DFT results

ZrSe2 in P-3m1 | PBE+D3(BJ) (remark: without LO-TO splitting) | highest-frequency Γ mode without LO–TO splitting 250 cm⁻¹